Simulation summary

Crystal, Space group, Method, Remark, "Energy of mixing ΔE_mix (reference states: K2CaCdSb2 and K2CaCdBi2, both in space group P-4m2) [meV/atom]"
BiCdCaK2Sb, "I212121, orthorhombic", DFT-LDA, doubtful: it includes the strain energy of another functional's geometry, 1.010